LAK on r²SCAN geometries run on amorphous InGaZnO₄ (a-InGaZnO₄), H atom (neighbours Ga at 1.60 Å (which has 3 O); nearest O at 2.62 and 2.77 Å) at an O vacancy holding one H (charge 0; as H on metal; the missing O was bonded to 1 In, 1 Ga and 1 Zn; nearest metals Ga at 1.8 Å, In at 2.0 Å, Zn at 2.5 Å, Zn at 2.8 Å and Ga at 3.6 Å) (remark: a learned potential made the glass; it may ionize in a larger cell; this form is never the stable one in HSE06) finished: net s spin on the atom (in its PAW sphere) = 0.027 electrons